Computed values

Compound & Space group & System & Method & Remark & Result \\
\hline
ScIn & P4/mmm & - & optPBE-vdW & - & electronic density of states near the Fermi level (within about 0.2 eV) 1.002 states/eV per atom; polarization-averaged intraband plasma energy 3.689 eV; ω_p (basal plane) 3.703 eV; c-axis Drude plasma frequency 3.659 eV; direction-averaged ρλ 15.63 10⁻¹⁶ Ω m²; ρ_0λ within the basal plane 15.96 10⁻¹⁶ Ω m² \\
CuGeP2 & I-42d & - & LDA & - & electronic density of states near the Fermi level (within about 0.2 eV) 0.472 states/eV per atom \\
ZrSi & Fm-3m & - & r²SCAN & - & electronic density of states near the Fermi level (within about 0.2 eV) 0.219 states/eV per atom; mean Fermi velocity ⟨v_F⟩ 4.657 10⁵ m/s; polarization-averaged intraband plasma energy 2.484 eV; direction-averaged ρλ 39.89 10⁻¹⁶ Ω m²; energy per atom referenced to the Cmcm structure 230.9 meV atom⁻¹ \\
WZrS3Te & P3m1 & - & rVV10 & - & electronic density of states near the Fermi level (within about 0.2 eV) 0.509 states/eV per atom; Hill shear modulus 18.76 GPa; Hill-averaged Young's modulus 48.60 GPa; C11 101.4 GPa; C12 31.28 GPa; C13 16.81 GPa \\
AgNb & P4/nmm & - & GGA-PBEsol & - & electronic density of states near the Fermi level (within about 0.2 eV) 0.745 states/eV per atom \\
Zn2Si & P-3m1 & at the lattice parameters of Zn2Ga & WC & - & electronic density of states near the Fermi level (within about 0.2 eV) 0.327 states/eV per atom; mean Fermi velocity ⟨v_F⟩ 11.71 10⁵ m/s \\
Sn2AuSb & R-3m & biaxially strained by +3% in the (0001) plane, cell otherwise fixed & GGA-PBEsol & - & electronic density of states near the Fermi level (within about 0.2 eV) 0.498 states/eV per atom; mean Fermi velocity ⟨v_F⟩ 8.858 10⁵ m/s; strain-induced change in total energy 18.57 meV atom⁻¹; mean in-plane stress σ_∥ (positive = tensile) 3.670 GPa \\
Ga3Nb & I4/mmm & uniaxial strain ∥ [001]: +1.6% & GGA-PBEsol & - & electronic density of states near the Fermi level (within about 0.2 eV) 0.169 states/eV per atom; mean Fermi velocity ⟨v_F⟩ 3.511 10⁵ m/s; ω_p (basal plane) 2.227 eV; direction-averaged ρλ 45.19 10⁻¹⁶ Ω m²; ρ_0λ within the basal plane 51.34 10⁻¹⁶ Ω m²; bulk resistivity × MFP, c direction 36.44 10⁻¹⁶ Ω m² \\
AuMoZr2 & Fm-3m & biaxially strained by +3% in the (001) plane, cell otherwise fixed & HISS & - & electronic density of states near the Fermi level (within about 0.2 eV) 0.763 states/eV per atom; mean Fermi velocity ⟨v_F⟩ 3.903 10⁵ m/s; strain-induced change in total energy 36.07 meV atom⁻¹; mean in-plane stress σ_∥ (positive = tensile) 9.511 GPa \\
Co2AlSi2 & P-3m1 & +1.5% biaxial strain in the (10-10) plane, other dimensions held & r2SCAN+rVV10 & - & electronic density of states near the Fermi level (within about 0.2 eV) 0.292 states/eV per atom \\
Ir2RhAl3 & Cmmm & -2% biaxial strain in the (001) plane & TPSS & doubtful: the average over energy may be far from the value at the Fermi level itself, and can even change the other way & electronic density of states near the Fermi level (within about 0.2 eV) 0.289 states/eV per atom \\
orthorhombic IrV & - & uniaxial strain ∥ [100]: -1.5% & LDA & doubtful: the average over energy may be far from the value at the Fermi level itself, and can even change the other way & electronic density of states near the Fermi level (within about 0.2 eV) 0.655 states/eV per atom \\
ordered Sn0.25Si0.25Ge0.5 & P3m1 & - & WC & - & electronic density of states near the Fermi level (within about 0.2 eV) 0.100 states/eV per atom \\
Mo2TaTi & Fm-3m & - & LDA & - & electronic density of states near the Fermi level (within about 0.2 eV) 1.096 states/eV per atom; mean Fermi velocity ⟨v_F⟩ 5.226 10⁵ m/s; Hill shear modulus 51.33 GPa; Hill-averaged Young's modulus 143.1 GPa; C11 330.0 GPa; C12 172.9 GPa \\
CoPt2Al4 & R-3m & +2.4% biaxial strain in the (0001) plane, other dimensions held & LDA & - & electronic density of states near the Fermi level (within about 0.2 eV) 0.213 states/eV per atom \\
vanadium ditelluride & P-3m1 & [1-100], [0001] shear strain component = +2.4% & mBEEF & doubtful: the cells may be in different spin or electronic states, so their differences needn't come from the stated change & electronic density of states near the Fermi level (within about 0.2 eV) 0.626 states/eV per atom; mean Fermi velocity ⟨v_F⟩ 2.972 10⁵ m/s; near-E_F spin polarization 65.27 %; largest local spin magnetic moment μ_spin 1.802 μ_B \\
FeW5 & P4/mmm & - & GGA-PBEsol & - & electronic density of states near the Fermi level (within about 0.2 eV) 0.599 states/eV per atom; near-E_F spin polarization 7.86 %; Hill shear modulus 129.3 GPa; Hill-averaged Young's modulus 339.3 GPa; C11 485.1 GPa; C12 212.5 GPa \\
CuV2S4 & Imm2 & at p = 20 GPa & r²SCAN & - & electronic density of states near the Fermi level (within about 0.2 eV) 0.572 states/eV per atom \\
RuCoCaGe2 & I-4m2 & - & vdW-DF3-opt1 & - & electronic density of states near the Fermi level (within about 0.2 eV) 0.576 states/eV per atom \\
AlCuCo & I4mm & uniaxial strain ∥ [110]: -2.4% & BEEF-vdW & - & electronic density of states near the Fermi level (within about 0.2 eV) 0.526 states/eV per atom; mean Fermi velocity ⟨v_F⟩ 3.737 10⁵ m/s; polarization-averaged intraband plasma energy 4.449 eV; direction-averaged ρλ 11.50 10⁻¹⁶ Ω m²; strain-induced change in total energy 3.920 meV atom⁻¹; applied uniaxial stress (σ > 0 for tension) -4.148 GPa \\
SrMgAg & I4/mmm & - & HSEsol & - & electronic density of states near the Fermi level (within about 0.2 eV) 0.604 states/eV per atom \\
Au2PdCuIn2 & C2 & - & HSE & - & electronic density of states near the Fermi level (within about 0.2 eV) 0.318 states/eV per atom \\
Lu2S & P4/nmm & - & LAK & - & electronic density of states near the Fermi level (within about 0.2 eV) 0.585 states/eV per atom \\
CuTi3 & Immm & - & GGA-PBEsol & - & electronic density of states near the Fermi level (within about 0.2 eV) 1.504 states/eV per atom; mean Fermi velocity ⟨v_F⟩ 1.999 10⁵ m/s; Hill shear modulus 29.15 GPa; Hill-averaged Young's modulus 81.26 GPa; Poisson's ratio from the Hill-averaged bulk and shear moduli 0.394; longitudinal sound velocity v_l (polycrystalline) 5.412 km s⁻¹ \\